ClF$_{3}$ adsorbed on the clean Rh(111) surface, coverage 1.01 per nm², reacted: split into Cl (on Rh) and 3 × F (on Rh), 3 Cl-F bonds opened by vdW-DF2 → shortest adsorbate–surface Cl–Rh distance 2.54 Å
IrLaAs in I4$_{1}$md, after r2SCAN structural relaxation by r²SCAN + Boltzmann transport with a constant relaxation time (remark: this method missed its lab check on Hall coefficients for a constant mean free path; a component's sign depends on the scattering that is assumed) → ordinary Hall coefficient for B ∥ a and ω$_{cτ}$ ≪ 1 at 295 K (R$_{H}$ < 0 for electrons) 2.56 ×10⁻¹⁰ m³/C, ordinary part of the weak-field Hall coefficient at 295 K for H//c (R$_{H}$ < 0 if electron-like) -0.801 ×10⁻¹⁰ m³/C, orientationally averaged weak-field ordinary Hall coefficient at 295 K 1.44 ×10⁻¹⁰ m³/C
CH$_{3}$N(CH)CH* dissociation into CH$_{3}$NCH* and CH* on the Al/Ir-terminated IrAl(110) surface by RPBE//rev-vdW-DF2 → forward activation barrier from the adsorbed reactant 1.60 eV
β-silicon nitride, iron interstitial, overall spin moment 2 μB when the defect charge is -2, 1 μB when it is -3 by DD-r²SCAN (remark: the same atoms are lower as another defect; may be a broken-symmetry spin state; such values missed their lab check) → full width at half maximum of the emission band at 0 K for hole capture at charge -3 0.49 eV
gas-phase dissociative electron attachment e⁻ + AcOMe → OAc + CH3⁻, parent molecule: methyl acetate by r²SCAN-D4//ωB97X-D3(BJ) (remark: not checked against measurements) → thermochemical threshold E$_{th}$(0 K) 3.32 eV
Si-doped m-Hf$_{0.5}$Zr$_{0.5}$O$_{2}$ (P21/c), 6.25 cat% Si, on a (111) polar-phase template at -1% epitaxial strain, in its own energetically favored orientation, one Hf$_{15}$Zr$_{15}$Si$_{2}$O$_{64}$ quasirandom configuration by DFT (PBEsol) (remark: not checked against measurements; the monoclinic phase is strongly distorted) → shortest cell edge in the pseudocubic setting 5.023 Å, pseudocubic lattice parameter b$_{pc}$, with a$_{pc}$ ≤ b$_{pc}$ ≤ c$_{pc}$ 5.154 Å, length of the longest pseudocubic cell edge 5.376 Å
gaseous ReS2, name: rhenium disulfide by ωB97M-V//ωB97X-D3(BJ) (remark: not checked against measurements; a ground state's spin is unsure) → adiabatic IE 8.48 eV
gas-phase dissociation ZnCl2(PH3)⁻ (in loosely held pieces) → ZnCl(PH3)⁻ (as loosely held pieces) + Cl by ωB97M-V//ωB97X-D3(BJ) (remark: not checked against measurements) → dissociation energy D_0 3.35 eV
the reaction SiCl* + H* → HCl* + Si* on Si-terminated tetragonal WSi2(112) by harmonic transition-state theory on optB88-vdW//rev-vdW-DF2 (remark: the same calculation in rev-vdW-DF2 missed its lab check on barriers) → log10 k$_{fwd}$ (s⁻¹ per site, unit coverages) at 200 °C -2.7, log10 k$_{fwd}$ (s⁻¹ per site, unit coverages) at 300 °C 0.2, log10 k$_{fwd}$ (s⁻¹ per site, unit coverages) at 400 °C 2.2, log10 of the backward rate constant in site⁻¹ s⁻¹ at 300 °C and unit coverages 10.4
MIM structure with a monoclinic ZrO$_{2}$(010) dielectric, TiN(001) electrodes and 5.5 × 10¹⁴ cm⁻² of excess O, N atom (bonded to 5 Ti at 2.07 to 2.13 Å; 2.2 Å into the electrode from the electrode's outer plane) in a stack by r²SCAN ΔSCF (remark: atoms' shifts narrowly missed their lab check; one small model of the interface) → N 1s binding energy relative to the Fermi level, calibrated to one measured line 396.81 eV, N 1s chemical shift from the mean binding energy in the electrode interior -0.37 eV
missing oxygen atom in amorphous In-Ga-Zn oxide with In, Ga and Zn in the atomic ratio 1:3:6, averaged over O sites with 1 In + 3 Zn neighbours by r2SCAN meta-GGA (remark: a learned potential made the glass; not checked against measurements) → energy relative to the average O site, charge +2 -0.30 eV
the gas-phase reaction TiCl4 + H2O → TiCl3(OH) + HCl by PBE0-D3(BJ) → transition-state imaginary wavenumber (magnitude) 745 cm^-1, breaking O-H bond length in the transition state 1.296 Å, breaking Ti-Cl bond length in the transition state 2.699 Å, TS Cl-H bond distance (bond being made) 1.459 Å, TS Ti-O bond distance (bond being made) 1.900 Å
hydroxylated α-Al2O3(0001), with 15.3 bridging OH per nm², band of the antisymmetric deformation of CH3 bonded to Si (6 modes per cell) at the reacting site after the step O-H* + SiMe3Cl → O-SiMe3* + HCl, 1.4 nm² cell by DFT (PBEsol) (remark: such values missed their lab check in r2SCAN+rVV10; the product may have lower forms) → intensity-weighted harmonic frequency ΣI_iω_i/ΣI_i 1403 cm^-1
non-crystalline SiO$_{2}$ with 4.1 surface OH groups per square nanometer, reaction O-H* + Ru(C6H6)(chd) → O-Ru(chd)(C6H6·H)* (Ru(C6H6)(chd) = (benzene)(1,3-cyclohexadiene)ruthenium), 1.45 nm² surface unit cell by optB88-vdW//r²SCAN+rVV10 (remark: not checked against measurements; one patch of a glass that a learned potential made; the slab has a lower form) → reaction energy to the adsorbed products, relative to the separated reactants -0.42 eV
interstitial hydrogen in amorphous Ga$_{2}$O$_{3}$, structure 5, 180 atoms per cell, E$_{F}$ = E$_{C}$, μ = ½E(H$_{2}$) by DD-PBE0 (remark: a learned potential made the glass; not checked against measurements; includes a lasting rearrangement of the glass) → E$_{form}$ at the most stable site (OH beside 2 trapped e⁻, q = -1) -1.16 eV
aluminum replacing zirconium paired with a vacancy of oxygen at the 180-degree domain wall on (010) in polar orthorhombic (Pca21) ZrO$_{2}$, tetragonal mode preserved across the wall, polar layers in registry, q = +1, defect pair at (0, 0, 0) and (-0.25, -0.25, 0.25) in the nonpolar parent cell, 3-fold coordinated O site, one pair per 54 Å² of wall by r²SCAN+rVV10 → minimum Al bond length at the lowest-energy domain-wall site 1.80 Å, net Bader charge of Al at its preferred position at the wall 2.58 e, minimum bond length at Al in the domain where the defect is lowest in energy 1.81 Å, Bader charge of Al in its preferred domain 2.59 e
non-polar orthorhombic (Pbcn) HfO2 with Zr on 25% of the cation sites, with the dopants filling adjacent cation planes in turn, normal to the polar phase's b axis, relaxed lattice, Hf$_{24}$Zr$_{8}$O$_{64}$ simulation cell by DFT-LDA → shortest cell edge in the pseudocubic setting 4.907 Å, pseudocubic lattice parameter b$_{pc}$, with a$_{pc}$ ≤ b$_{pc}$ ≤ c$_{pc}$ 5.146 Å, length of the longest pseudocubic cell edge 5.629 Å
gallium nitride (GaN), nitrogen self-interstitial, charge +2, spin 1/2, about C1 symmetry, nucleus: Ga with 4 N at 1.87 to 2.12 Å, 2.12 Å from the atom with the most spin by HSE06 hybrid DFT (remark: the isotropic part lacks core polarization) → isotropic hyperfine parameter a(⁶⁹Ga) -7.99 MHz, dipolar hyperfine coupling T(⁶⁹Ga) (A∥ = A$_{iso}$ + 2T) 2.02 MHz
the aqueous cleavage of the Si-N bond of Si(OH)3-NHSi(OH)3 (a cluster model of silicon nitride) by H3PO4, 3 further explicit waters, etchant at 1 mol/L, associative path by ωB97M-V/C-PCM//B3LYP-D4 (remark: this method missed its lab check) → ΔG of the reactant complex vs. separated reactants (25 °C) 14.2 kJ mol⁻¹, Gibbs free energy change at 25 °C from the separated reactants to transition state 1 (Si-O bond-forming step) 27.7 kJ mol⁻¹, free energy of the adduct intermediate relative to the isolated reactants at 25 °C 12.5 kJ mol⁻¹, free energy of the second transition state (Si–N bond breaking) relative to the isolated reactants at 25 °C 35.1 kJ mol⁻¹, relative Gibbs energy of the post-reaction complex (25 °C, separated reactants as zero) -56.2 kJ mol⁻¹
anatase TiO$_{2}$ co-doped with 1 Sc and 1 P on Ti sites per 8 formula units, most stable configuration found, fully relaxed cell, Cm symmetry, parent anatase axes a ≤ b by DFT (PBEsol) (remark: not checked against measurements) → lattice parameter along the a axis 3.622 Å, lattice parameter b 3.761 Å, lattice parameter c 9.958 Å, formula-unit volume 33.91 Å^3
Co(0001) (clean surface), surface Co atom (bonded to 9 Co, and to I of the adsorbate; 0.1 Å above the adsorbate-free surface's top heavy atom; one of 3 alike) beside reacted EtI (split into C2H5 (on Co) and I (on Co)), adsorbed at a surface density of 1.19 × 10¹⁴ per cm² by r²SCAN ΔSCF on r²SCAN+rVV10 geometries (remark: its lab check passed, but had no case like this; other products may be lower; about the mean of a spin-split line) → Co 2p3/2 binding energy shift relative to the substrate peak -0.15 eV, Co 2p3/2 initial-state shift vs. the substrate line -0.18 eV, final-state component of the Co 2p3/2 CLS (referenced to the substrate line) 0.03 eV
CoF2 in P42/mnm by optB88-vdW//rev-vdW-DF2 (remark: not checked against measurements; open d shells are described poorly without a U) → formation free energy at 200 °C including harmonic vibrational contributions, with solid Co and F$_{2}$ gas at 1 bar as reference states -1.652 eV per atom, formation free energy at 300 °C including harmonic vibrational contributions, with solid Co and F$_{2}$ gas at 1 bar as reference states -1.601 eV per atom, formation free energy at 400 °C including harmonic vibrational contributions, with solid Co and F$_{2}$ gas at 1 bar as reference states -1.551 eV per atom
bare NiSi(010), in the setting Pnma, whose b is the shortest axis, F atom (in F3Si; bonded to Si; one of 3 alike) of reacted SiF4 (split into F3Si (on Si) and F (on Si)), coverage 0.89 per nm² by r²SCAN+rVV10 (remark: the thin slab distorts; the surface is metastable, as it has a lower form; other products may be lower) → length of the F–Si bond 1.59 Å, vertical position with respect to the top non-H surface atom prior to adsorption 2.5 Å
rocksalt-structured MgO/CaO superlattice with (001) interfaces, 1/1 cation-plane stacking, stress-free, P4/mmm, pseudocubic a ≤ b by PBEsol on r²SCAN+rVV10 geometries (remark: not checked against measurements) → mean Born effective charge Z*$_{aa}$ of O -2.22 e, mean Born effective charge Z*$_{bb}$ of O -2.22 e, Born effective charge along c averaged over all O ions -2.21 e
elementary step TiF* → Ti* + F* on the Si-terminated (111) surface of C54-TiSi$_{2}$ by rev-vdW-DF2 (remark: this method puts whole depositions too far uphill) → ΔE$_{rxn}$ (species adsorbed separately) 1.02 eV
OH-terminated a-InGaZnO$_{4}$ (rearranged) after substitution of Cl for 6.9 OH per nm², removal of one surface atom as GaCl3(g), surface unit cell of 1.16 nm² by RPBE//r²SCAN+rVV10 (remark: not checked against measurements; a rebuilt layer, which a real surface needn't reach; an upper bound; one patch of a glass that a learned potential made) → removal energy of the most easily removed site found, with surface species providing any ligands 1.75 eV
(101)-oriented anatase-phase TiO$_{2}$ with HBr adsorbed on its previously bare surface at an areal density of 3.4 nm⁻², removal of one surface atom as H2O(g), surface unit cell of 1.16 nm² by r²SCAN+rVV10 (remark: not checked against measurements; an upper bound) → removal energy of the most easily removed site found, with surface species providing any ligands 1.53 eV
silicon (Si), substitutional selenium, charge +1, spin 1/2, about Td symmetry, nucleus: Si with 4 Si at 2.35 to 2.36 Å, 3.71 Å from the atom with the most spin, mean of 12 alike by PBEsol on HSE06 geometries → N↑ − N↓ in the atom's Voronoi cell 0.009 electrons
rutile tin dioxide, niobium incorporated on the tin sublattice, best-case growth conditions for incorporation, μ_Nb = -3.22 eV and μ_Sn = 0 eV with the elemental standard states as zero by r²SCAN with HSE06 band edges + a polaron self-interaction correction (remark: not checked against measurements) → formation energy in the 0 charge state with the Fermi level at the valence band maximum 0.09 eV
gas-phase reaction GeH3(OiPr) → GeH2(OiPr) + H by a collision-limit estimate on ωB97M(2)//PBE0-D3(BJ) (remark: not checked against measurements) → log₁₀ of the upper-bound high-pressure-limit rate coefficient in s⁻¹ at 200 °C -21.5, log₁₀ of the upper-bound high-pressure-limit rate coefficient in s⁻¹ at 300 °C -14.8, log₁₀ of the upper-bound high-pressure-limit rate coefficient in s⁻¹ at 400 °C -10.1
ZnEt2 adsorbed on bare hexagonal La2O3(0001), coverage 0.83 × 10¹⁴ cm⁻², molecular state by rev-vdW-DF2//r²SCAN+rVV10 (remark: not checked against measurements) → adsorbate binding energy E$_{b}$ (more negative = stronger binding) -0.81 eV
zircon-type hafnium silicate, germanium incorporated on the hafnium sublattice, in the q = -2 charge state by r2SCAN meta-GGA (remark: such values missed their lab check; the frozen core may make Si's shifts 10 to 20% too large) → initial-state chemical shift of the Si 2p binding energy with respect to the defect-free host, averaged over 2 atoms located 3.0 Å from the center of the defect -0.89 eV, initial-state Si 2p core-level shift ΔE$_{B}$ with respect to the perfect crystal for the atom at 3.7 Å from the defect centre -0.76 eV